Calculated properties

formula & symmetry & theory & width of hyperbolic range [eV] & mean interband ε2 from 800 to 2500 nm \\
\hline
MgAg$_{2}$Zn & Imm2, no. 44 & r2SCAN & 0.00 & 43 \\
Ba$_{6}$Au$_{5}$Sn & Immm, no. 71 & r2SCAN & 0.00 & 27 \\
Pd7InS2 & I4/mmm & r2SCAN & 0.00 & 40 \\
Sc2Hf3N4 & P-3m1 & r2SCAN & 0.00 & 33 \\
Ba$_{2}$NiIrIn$_{4}$ & Amm2, no. 38 & r2SCAN & 0.00 & 35 \\
La$_{6}$As$_{3}$PS$_{2}$ & C2/m, no. 12 & r2SCAN+rVV10 & 0.00 & 0.59 \\
Hf$_{2}$ZrSn & P4/mmm, no. 123 & r2SCAN & 0.00 & 45 \\
Ag$_{2}$Zn$_{2}$Ga & C2/c, no. 15 & r2SCAN & 0.00 & 30 \\
NiAs-type FeN & P63/mmc & r2SCAN & 0.00 & 46 \\
Dy6Ni2Ga & Immm & r2SCAN & 0.00 & 40 \\
Y$_{5}$Pd$_{2}$Sn & I4/mcm, no. 140 & r2SCAN & 0.00 & 36 \\
YbC$_{2}$ & I4/mmm, no. 139 & r2SCAN & 0.00 & 15 \\
LaRh$_{3}$ & P6$_{3}$/mmc, no. 194 & r2SCAN & 0.00 & 51 \\
YAg$_{3}$Ga$_{3}$ & P2$_{1}$/m, no. 11 & r2SCAN & 0.00 & 51 \\
Ca$_{2}$Pt$_{7}$AlAs$_{3}$ & I$\bar{4}$m2, no. 119 & r2SCAN & 0.00 & 35 \\
MgNi2RhN & P4/mmm & r2SCAN & 0.00 & 27 \\
CaRh2GaGe & P4/nmm & r2SCAN & 0.00 & 42 \\
La$_{2}$RuCuN & P4/mmm, no. 123 & r2SCAN & 0.00 & 27 \\
YMg2Al6 & P6/mmm & r2SCAN & 0.00 & 47 \\
AuSi & C2/m, no. 12 & r2SCAN & 0.02 & 11 \\
Cu$_{5}$Zn$_{5}$Ga$_{2}$ & R$\bar{3}$m, no. 166 & r2SCAN & 0.00 & 24 \\
Ni$_{9}$Ga$_{2}$Te & P4/mmm, no. 123 & r2SCAN & 0.00 & 59 \\
CaY$_{2}$Pt$_{2}$ & P4/mbm, no. 127 & r2SCAN & 0.00 & 37 \\
GaAl$_{2}$ & Pnma, no. 62 & r2SCAN & 0.00 & 68 \\
HoPt$_{2}$Si$_{2}$ & P4/nmm, no. 129 & r2SCAN & 0.00 & 21 \\
CuInGa & P4$_{2}$/mmc, no. 131 & r2SCAN & 0.00 & 26 \\
La$_{3}$Ge$_{7}$ & Cmmm, no. 65 & r2SCAN & 0.00 & 52 \\
Cu$_{12}$AuGa$_{3}$ & P4/mmm, no. 123 & r2SCAN & 0.00 & 32 \\
Hf2GaN & R-3m & r2SCAN & 0.00 & 25 \\
Y$_{6}$PtSe$_{5}$ & C2/m, no. 12 & r2SCAN & 0.00 & 23 \\
BaZnGa6 & P4/mmm & r2SCAN & 0.00 & 45 \\
SrMg2Pd2Sn2 & R-3m & r2SCAN & 0.00 & 30 \\